Computed values

1. Sc$_{4}$CoGe$_{8}$ (space group Pmm2), (112) surface plane, spin-paired calculation: r2SCAN meta-GGA surface energy per unit area 1.08 J m-2
2. CsSn6Te8 (space group C2/m): r2SCAN+rVV10 bulk elastic modulus 25 GPa
3. tetragonal LaRbS₄ (space group P4/nbm), temperature: 900, bands: hse06, carriers: holes, doping: 19: strained cells' levels (r2SCAN, without spin-orbit coupling) valence-band deformation potential 2.1 eV
4. Zn$_{3}$BeS$_{4}$ (space group I$\bar{4}$2m): HSE06 hybrid DFT calculated smallest direct gap 3.92 eV, density 3.77 g/cm3, decomposition energy (negative if stable) 16 meV atom⁻¹
5. LiGaSi$_{2}$Se$_{6}$ (space group Cc): HSEsol ε(0) 8.3
6. BaSrMgAs2 (space group Cmc21), (130) surface: r2SCAN+rVV10 surface energy per unit area 0.77 J m-2
7. copper diselenide (space group Pnnm): r2SCAN meta-GGA intraband plasma energy at the r2SCAN level 4.71 eV, line resistivity at 8 nm linewidth and 300 K (square cross-section, r2SCAN) 34.3 μΩ·cm, phonon-limited resistivity at 77 K from the Ziman formula (r2SCAN) 5.09 μΩ·cm, r2SCAN Drude scattering time τ at room temperature 8.5 fs, phonon-limited temperature coefficient of resistivity α (r2SCAN, 300 K) 0.349 % per K, resistivity ratio of the least conductive to the most conductive direction at the r2SCAN level 1.34; vs observed: CuSe2 (phase not stated): plasma energy = 5.4 eV (approximate, free-carrier part with interband transitions removed, reflectivity Drude-oscillator fit)
8. La3GaO6 (space group Cmc21): HSE06 hybrid DFT calculated smallest direct gap 5.62 eV